Within DFT (PBEsol), InAl4As2Sb3 [Cm] (remark: without LO-TO splitting) is found to have a highest optical phonon frequency at Γ of 340 1/cm.
AlCa$_{3}$O [Pm$\bar{3}$m] (+0.5% [110] uniaxial strain) was studied in DFT (r2SCAN) (remark: doubtful: the k-mesh, or the interpolation on it, may be too coarse; without LO-TO splitting), where its highest optical phonon frequency at Γ equals 292 1/cm.
Within MACE-MPA-0 (machine-learned potential), AlSc$_{2}$Si$_{2}$ [Immm] (remark: without LO-TO splitting) is found to have a highest optical phonon frequency at Γ of 409 1/cm.
Within DFT-LDA, GaNaAs [C2/m] (P = 6 GPa) (remark: without LO-TO splitting) is found to have a highest optical phonon frequency at Γ of 295 1/cm.
Fe$_{3}$SnGe$_{2}$ [P6/mmm] ([11$\bar{2}$0] axis strained by -1.5%, remaining dimensions unchanged) was studied in DFT (r2SCAN) (remark: without LO-TO splitting), where its highest optical phonon frequency at Γ equals 316 1/cm.
Within hybrid DFT (HSE06), TiAl3-type InPd$_{3}$ [I4/mmm] (biaxially strained by +2% in the (110) plane) (remark: without LO-TO splitting) is found to have a highest optical phonon frequency at Γ of 189 1/cm.
Within hybrid DFT (HSE06), Ti2Pb [Cmcm] (remark: doubtful: it relaxed to a cell whose proportions differ from the given one's by over 8%; without LO-TO splitting) is found to have a highest optical phonon frequency at Γ of 252 1/cm.
Within DFT (PBEsol), FeCeGe$_{3}$ [I4mm] (P = 5 GPa) (remark: without LO-TO splitting) is found to have a highest optical phonon frequency at Γ of 354 1/cm.
Within DFT (r2SCAN), HgCuAs [P6$_{3}$mc] (remark: without LO-TO splitting) is found to have a highest optical phonon frequency at Γ of 198 1/cm.
B3 BeS (biaxially strained by -1% in the (111) plane) was studied in DFT (r2SCAN) (remark: without LO-TO splitting), where its highest optical phonon frequency at Γ equals 573 1/cm.
WZrCrN$_{3}$ [P3m1] was studied in DFT (r2SCAN) (remark: without LO-TO splitting), where its highest optical phonon frequency at Γ equals 655 1/cm.
Within DFT (PBEsol), InPdY [P$\bar{6}$2m] (remark: without LO-TO splitting) is found to have a highest optical phonon frequency at Γ of 175 1/cm.
ordered In$_{0.8}$Al$_{0.2}$P$_{0.2}$As$_{0.8}$ [Imm2] (P = 3 GPa) was studied in CHGNet 0.3.0 (machine-learned potential) (remark: without LO-TO splitting), where its highest optical phonon frequency at Γ equals 300 1/cm.
CuIr [I4$_{1}$/amd] was studied in rev-vdW-DF2 (remark: without LO-TO splitting), where its highest optical phonon frequency at Γ equals 226 1/cm.
PtNiF$_{6}$ [R$\bar{3}$] was studied in DFT (PBEsol) (remark: without LO-TO splitting), where its highest optical phonon frequency at Γ equals 556 1/cm.
Within GFN1-xTB (tight binding), ordered In$_{0.2}$Ga$_{0.8}$P$_{0.6}$As$_{0.4}$ [R3m] (remark: without LO-TO splitting) is found to have a highest optical phonon frequency at Γ of 363 1/cm.
RuLaGeN [P4/nmm] was studied in hybrid DFT (HSE06) (remark: without LO-TO splitting), where its highest optical phonon frequency at Γ equals 652 1/cm.
Within DFT (r2SCAN), Ba2Cu3AgO4 [C2/m] (+1% uniaxial strain along [010]) (remark: without LO-TO splitting) is found to have a highest optical phonon frequency at Γ of 624 1/cm.
Within DFT (PBEsol), SnSrN$_{2}$ [I$\bar{4}$2d] (remark: without LO-TO splitting) is found to have a highest optical phonon frequency at Γ of 655 1/cm.
Sc2PbSnO6 [R3] (+3% biaxial strain in the (0001) plane, other dimensions held) was studied in hybrid DFT (HSE06) (remark: without LO-TO splitting), where its highest optical phonon frequency at Γ equals 615 1/cm.
Ca2SeS2 [C2/m] was studied in PET-MAD-S 1.6 (machine-learned potential) (remark: without LO-TO splitting), where its highest optical phonon frequency at Γ equals 259 1/cm.
Within DFT (r2SCAN), GaIrGe [F$\bar{4}$3m] (remark: without LO-TO splitting) is found to have a highest optical phonon frequency at Γ of 173 1/cm.
Within PET-MAD-S 1.6 (machine-learned potential), CuInMg [P4/nmm] (remark: without LO-TO splitting) is found to have a highest optical phonon frequency at Γ of 253 1/cm.
MgCdZnO3 [P-3m1] (-1% uniaxial strain along [0001]) was studied in DFT (r2SCAN) (remark: without LO-TO splitting), where its highest optical phonon frequency at Γ equals 615 1/cm.